| Compound | Space group | System | Method | Remark | Result |
|---|---|---|---|---|---|
| SrLaRh2N2 | P-4m2 | neutral N interstitial, 24-atom cell | r2SCAN meta-GGA | - | average DOS within approximately ±0.4 eV of the Fermi level 0.439 states/eV per atom |
| TaMoS2Te2 | Pm | neutral Mo interstitial, 24-atom cell | DFT-LDA | doubtful: the cells may differ in a second way, such as a distortion that only some of them made, so their differences needn't come from the stated change | average DOS within approximately ±0.4 eV of the Fermi level 0.418 states/eV per atom |
| trigonal Au2 Cu1 Ni3 Sn6 | #162 | - | SCAN+rVV10 | - | average DOS within approximately ±0.4 eV of the Fermi level 0.412 states/eV per atom |
| hexagonal Bi2 Cs5 K1 | #187 | neutral Cs vacancy defect (Vac(Cs)) (next to 4 Bi and 7 Cs), 32-atom host supercell | DFT (PBEsol) | - | average DOS within approximately ±0.4 eV of the Fermi level 0.968 states/eV per atom |
| monoclinic Cu8 Ga1 Y3 | #8 | Sc substitutional on Y (Sc(Y)) (next to 12 Cu, 1 Ga and 3 Y), site fraction 1/9 | DFT (PBEsol) | - | average DOS within approximately ±0.4 eV of the Fermi level 0.555 states/eV per atom |
| tetragonal Co1 Cu1 Mo1 Rh1 | #119 | - | DFT-LDA | - | average DOS within approximately ±0.4 eV of the Fermi level 0.772 states/eV per atom |
| tetragonal C2 Cr1 Nb2 W1 | #99 | neutral C vacancy defect (Vac(C)) (next to 1 Cr and 5 Nb), 24-atom host supercell | HISS+SOC | - | average DOS within approximately ±0.4 eV of the Fermi level 0.340 states/eV per atom |
| cubic Ca3 Pt1 Sr1 | #221 | neutral Sr-on-Ca antisite (Sr(Ca)), 40-atom host supercell | HSE06 hybrid DFT | - | average DOS within approximately ±0.4 eV of the Fermi level 0.560 states/eV per atom |
| cubic Co4 Nb1 Rh1 | #216 | neutral Nb-on-Co antisite (Nb(Co)), 24-atom host supercell | vdW-DF2 | - | average DOS within approximately ±0.4 eV of the Fermi level 1.389 states/eV per atom; spin polarisation near the Fermi level -42.18 %; net spin magnetic moment per cell 15.81 Bohr magnetons; maximum local spin moment 1.257 Bohr magnetons |
| LiRuO3 | C2/m | - | HSE06 hybrid DFT | - | average DOS within approximately ±0.4 eV of the Fermi level 0.236 states/eV per atom; Voigt–Reuss–Hill shear modulus 60.77 GPa; E_Hill 154.1 GPa; Poisson's ratio (Hill) 0.268 |
| tetragonal Hf1 Ni6 Sb1 | #123 | Ta substitutional on Hf (Ta(Hf)), site fraction 1/4 | HSE06 hybrid DFT | - | average DOS within approximately ±0.4 eV of the Fermi level 0.395 states/eV per atom |
| Mo1 Nb1 Se4 | - | neutral Se vacancy defect (Vac(Se)) (next to 2 Mo and 1 Nb) in a sheet, 36-atom host supercell | HSE06 hybrid DFT | - | average DOS within approximately ±0.4 eV of the Fermi level 0.340 states/eV per atom |